Simulation summary

intermediate of the gas-phase oxidative addition NbCp(CO)3 + CH4 → NbH(CH3)Cp(CO)3, singlet state, off-pathway, with both old and new bonds present; PW6B95-D3(BJ)//ωB97X-D3(BJ) (remark: not checked against measurements); enthalpy at 298 K with respect to the infinitely separated reactants: -37.3 kJ/mol
the reactant complex of the gas-phase reaction Al(CH3)3 + HOSiH2OSiH2OH → Al(OSiH2OSiH2OH)(CH3)2 + CH4, singlet; path: direct proton transfer from the second OH; second reactant: a molecular model of a pair of neighbouring silanols; surface modeled: silica; ωB97M-V//ωB97X-D3(BJ) (remark: not checked against measurements); enthalpy at 298 K with respect to the infinitely separated reactants: -78.7 kJ/mol
the reactant complex of the gas-phase protolysis Ir(acac)3 + CH3OH → Ir(CH3O)(acac)2 + Hacac, singlet; Hacac: acetylacetone (enol), acac: acetylacetonate; PBE0-D3(BJ)//ωB97X-D3(BJ) (remark: not checked against measurements); enthalpy at 298 K with respect to the infinitely separated reactants: -35.8 kJ/mol
product complex of the gas-phase protolysis Ru(Me-amd)2(CO)2 + CH3CH(CH3)OH → Ru(CH3CH(CH3)O)(Me-amd)(CO)2 + HMe-amd, singlet; HMe-amd: N,N'-dimethylacetamidine, Me-amd: N,N'-dimethylacetamidinate; ωB97M-V//ωB97X-D3(BJ) (remark: not checked against measurements); enthalpy at 298 K with respect to the infinitely separated reactants: -57.3 kJ/mol
product complex of the gas-phase protolysis Nb((CH3)3CN)(N(CH3)2)3 + CH3CH(CH3)OH → Nb(CH3CH(CH3)O)((CH3)3CN)(N(CH3)2)2 + HN(CH3)2, singlet state; PW6B95-D3(BJ)//ωB97X-D3(BJ) (remark: not checked against measurements); enthalpy at 298 K with respect to the infinitely separated reactants: -107.9 kJ/mol
the reactant complex of the gas-phase protolysis AlH(CH3)2 + CH3SH → AlH(CH3S)(CH3) + CH4, singlet; PBE0-D3(BJ)//ωB97X-D3(BJ) (remark: not checked against measurements); enthalpy at 298 K with respect to the infinitely separated reactants: -65.8 kJ/mol
product-side complex on the gas-phase ligand-exchange pathway from Al(CH3)2Cl + TiCl4 to Al(CH3)Cl2 + Ti(CH3)Cl3, singlet state; PW6B95-D3(BJ)//ωB97X-D3(BJ) (remark: not checked against measurements); enthalpy at 298 K with respect to the infinitely separated reactants: -71.4 kJ/mol
pre-reaction complex of the gas-phase ligand exchange Co(CH2CHCH2)(CO)3 + Al(CH3)3 → Co(CH3)(CO)3 + Al(CH2CHCH2)(CH3)2, singlet state; PBE0-D3(BJ)//ωB97X-D3(BJ) (remark: not checked against measurements); enthalpy at 298 K with respect to the infinitely separated reactants: -28.7 kJ/mol
intermediate of the gas-phase ligand exchange NiCp(NO) + Al(CH3)3 → Ni(CH3)(NO) + Al(CH3)2Cp, S = 0, new bonds formed and old bonds not yet broken; PBE0-D3(BJ)//ωB97X-D3(BJ) (remark: not checked against measurements; spin-contaminated); enthalpy at 298 K with respect to the infinitely separated reactants: 5.6 kJ/mol
entrance-channel complex of the gas-phase TaBr5 + PH3 → Ta(PH2)Br4 + HBr protolysis, singlet state; PW6B95-D3(BJ)//ωB97X-D3(BJ) (remark: not checked against measurements); enthalpy at 298 K with respect to the infinitely separated reactants: -70.2 kJ/mol
reactant complex (RC) for the abstraction Al(CH3)3(g) + O(g) → Al(CH2)(CH3)2(g) + OH(g), S = 1; ωB97M-V//ωB97X-D3(BJ) (remark: not checked against measurements); enthalpy at 298 K with respect to the infinitely separated reactants: -156.7 kJ/mol
entrance-channel complex of the gas-phase Al(CH3)2(OH) + H2O → Al(CH3)(OH)2 + CH4 protolysis, singlet state; ωB97M-V//ωB97X-D3(BJ) (remark: not checked against measurements); enthalpy at 298 K with respect to the infinitely separated reactants: -72.4 kJ/mol
reactant complex of the gas-phase protolysis Al(CH3CH(CH3)O)(CH3)2 + CH3SH → Al(CH3S)(CH3)2 + CH3CH(CH3)OH, singlet state; PW6B95-D3(BJ)//ωB97X-D3(BJ) (remark: not checked against measurements); enthalpy at 298 K with respect to the infinitely separated reactants: -57.8 kJ/mol
the product complex of the gas-phase ligand exchange MoF5 + AlH(CH3)2 → MoHF4 + Al(CH3)2F, doublet; PBE0-D3(BJ)//ωB97X-D3(BJ) (ωB97X-V for some structures) (remark: not checked against measurements); enthalpy at 298 K with respect to the infinitely separated reactants: -219.0 kJ/mol
entrance-channel complex of the gas-phase TaBr3F2 + HF → TaBr2F3 + HBr protolysis, singlet state; r2SCAN-D4//ωB97X-D3(BJ) (remark: not checked against measurements); enthalpy at 298 K with respect to the infinitely separated reactants: -32.2 kJ/mol
entrance-channel complex of the gas-phase MoOCl4 + PH3 → MoO(PH2)Cl3 + HCl protolysis, singlet state; ωB97M-V//ωB97X-D3(BJ) (remark: not checked against measurements); enthalpy at 298 K with respect to the infinitely separated reactants: -34.0 kJ/mol
reactant complex of the gas-phase ligand exchange Al(CH3CH(CH3)O)(CH3)2 + In(CH3)3 → Al(CH3)3 + In(CH3CH(CH3)O)(CH3)2, singlet state; r2SCAN-D4//ωB97X-D3(BJ) (remark: not checked against measurements); enthalpy at 298 K with respect to the infinitely separated reactants: -60.7 kJ/mol
intermediate of the gas-phase ligand exchange Ni(CH2CHCH2)Cp + SiF4 → NiCpF + SiF3CH2CHCH2, S = 0, new bonds formed and old bonds not yet broken; PW6B95-D3(BJ)//ωB97X-D3(BJ) (remark: not checked against measurements); enthalpy at 298 K with respect to the infinitely separated reactants: 58.5 kJ/mol
intermediate of the gas-phase ligand exchange MoH2(EtCp)2 + AlH3 → MoH3(EtCp) + AlH2(EtCp), S = 0, new bonds formed and old bonds not yet broken; r2SCAN-D4//ωB97X-D3(BJ) (remark: not checked against measurements); enthalpy at 298 K with respect to the infinitely separated reactants: -8.2 kJ/mol
product complex of the gas-phase ligand exchange Rh(hfac)(CO)2 + BH3 → RhH(CO)2 + BH2OC(CF3)(CHC(CF3)(O)), singlet; hfac: hexafluoroacetylacetonate; PBE0-D3(BJ)//ωB97X-D3(BJ) (remark: not checked against measurements); enthalpy at 298 K with respect to the infinitely separated reactants: -85.3 kJ/mol
pre-reactive complex for the oxidative addition reaction IrCl(CO)2 + HI → IrHClI(CO)2 in the gas phase, singlet state; r2SCAN-D4//ωB97X-D3(BJ) (remark: not checked against measurements); enthalpy at 298 K with respect to the infinitely separated reactants: -63.2 kJ/mol
entrance-channel complex of the gas-phase Mo(NH2)2Cl3 + NH3 → Mo(NH2)3Cl2 + HCl protolysis, doublet spin state; ωB97M-V//ωB97X-D3(BJ) (remark: not checked against measurements); enthalpy at 298 K with respect to the infinitely separated reactants: -90.8 kJ/mol
product complex of the gas-phase ligand exchange TiCpCl3 + AlH3 → TiHCl3 + AlH2Cp, singlet state; ωB97M-V//ωB97X-D3(BJ) (remark: not checked against measurements); enthalpy at 298 K with respect to the infinitely separated reactants: 11.1 kJ/mol
exit-channel complex of the gas-phase protolysis IrF6 + CH3C(O)OH ⟶ Ir(CH3C(O)O)F5 + HF, on the quartet potential energy surface; ωB97M-V//ωB97X-D3(BJ) (remark: not checked against measurements; strong spin-orbit coupling is left out); enthalpy at 298 K with respect to the infinitely separated reactants: -20.8 kJ/mol